La$_{32}$RuTe$_{23}$ (space group I$\bar{4}$) by r²SCAN+rVV10 -> formation enthalpy -1.50 eV atom⁻¹
Ti$_{12}$V$_2$Mo$_2$N$_{15}$ (space group Immm) by r²SCAN -> formation enthalpy -1.67 eV atom⁻¹